We ran harmonic transition-state theory on r2SCAN+rVV10//rev-vdW-DF2 on Rh(acac)(CO)₂(ads) → Rh(CH₃C(O)CHC(CH₂)O)(CO)₂(ads) + H(ads) on Rh(111) at a preadsorbed CO coverage of 3.8 nm⁻² (1.57 nm² cell, acac: acetylacetonate) (remark: the same calculation in rev-vdW-DF2 missed its lab check on clean surfaces' barriers; the slab's lower magnetic state isn't used; may be too fast, as any rise to the separated fragments isn't counted) and found that its base-10 logarithm of the forward reaction rate constant in s⁻¹ at 200 °C is 9.0, its base-10 logarithm of the forward reaction rate constant in s⁻¹ at 300 °C is 9.6, its base-10 logarithm of the forward reaction rate constant in s⁻¹ at 400 °C is 10.0 and its log₁₀ of the reaction probability per gas-surface collision at 300 °C, without blocking by the layer is 0.0.
When the reaction Al(N(CH3)2)3* → Al(N(CH3)2)2* + N(CH3)2* on Al-terminated RuAl(100) precovered with 1.9 dmbd per nm² (1.61 nm² cell, dmbd: 2,3-dimethylbutadiene) is calculated with harmonic transition-state theory on optB88-vdW//rev-vdW-DF2 (remark: the same calculation in rev-vdW-DF2 missed its lab check on clean surfaces' barriers; the layer rearranges into a higher form than its reference, and a lower one may exist; may be too fast, as any rise to the separated fragments isn't counted), the base-10 logarithm of the forward reaction rate constant in s⁻¹ at 200 °C is -8.3, the base-10 logarithm of the forward reaction rate constant in s⁻¹ at 300 °C is -5.3, the base-10 logarithm of the forward reaction rate constant in s⁻¹ at 400 °C is -3.3 and the log₁₀ of the reaction probability per gas-surface collision at 300 °C, without blocking by the layer is -14.3.
When the reaction Ir(EtCp)(cod)* → Ir(cyclo[CCH2CH2CHCHCH2CH2CH])(EtCp)* + H* on Ir(111) precovered with 5.6 CO per nm² (1.61 nm² cell, cod: 1,5-cyclooctadiene) is calculated with harmonic transition-state theory on r2SCAN+rVV10//rev-vdW-DF2 (remark: the same calculation in rev-vdW-DF2 missed its lab check on clean surfaces' barriers; the barrier may be too high, as the path starts above the reactants' lowest state; may be too fast, as any rise to the separated fragments isn't counted), the base-10 logarithm of the forward reaction rate constant in s⁻¹ at 200 °C is 4.4, the base-10 logarithm of the forward reaction rate constant in s⁻¹ at 300 °C is 5.8 and the base-10 logarithm of the forward reaction rate constant in s⁻¹ at 400 °C is 6.8.
When the reaction MoOF4* → MoOF3* + F* on Mo(110) precovered with 3.6 C2H5 per nm² (1.12 nm² cell) is calculated with harmonic transition-state theory on rev-vdW-DF2 (remark: this method missed its lab check on clean surfaces' barriers; the layer rearranges into a higher form than its reference, and a lower one may exist; it may split as it lands; the barrier may be too high, as the path starts above the reactants' lowest state; may be too fast, as any rise to the separated fragments isn't counted), the base-10 logarithm of the forward reaction rate constant in s⁻¹ at 200 °C is 7.3, the base-10 logarithm of the forward reaction rate constant in s⁻¹ at 300 °C is 8.4 and the base-10 logarithm of the forward reaction rate constant in s⁻¹ at 400 °C is 9.2.
When the reaction AlCpI* → Al(Cp)* + I* on Al-terminated NiAl(100) is calculated with harmonic transition-state theory on optB88-vdW//rev-vdW-DF2 (remark: the same calculation in rev-vdW-DF2 missed its lab check on barriers; an adsorbate's ring lies on the surface, and has nearly left its metal), the base-10 logarithm of the forward reaction rate constant in s⁻¹ at 200 °C is 10.8, the base-10 logarithm of the forward reaction rate constant in s⁻¹ at 300 °C is 11.1, the base-10 logarithm of the forward reaction rate constant in s⁻¹ at 400 °C is 11.3 and the log10 kb (s⁻¹ per site, unit coverages) at 300 °C is 8.9.
When the reaction Ru(C6H6)(chd)* → Ru(chd)* + C6H6* on Ru(10-15) precovered with 11.8 H per nm² (1.69 nm² cell, chd: 1,3-cyclohexadiene) is calculated with harmonic transition-state theory on rev-vdW-DF2 (remark: this method missed its lab check on clean surfaces' barriers; an adsorbate's ring lies on the surface, and has nearly left its metal; may be too fast, as any rise to the separated fragments isn't counted), the base-10 logarithm of the forward reaction rate constant in s⁻¹ at 200 °C is 9.2, the base-10 logarithm of the forward reaction rate constant in s⁻¹ at 300 °C is 10.0 and the base-10 logarithm of the forward reaction rate constant in s⁻¹ at 400 °C is 10.5.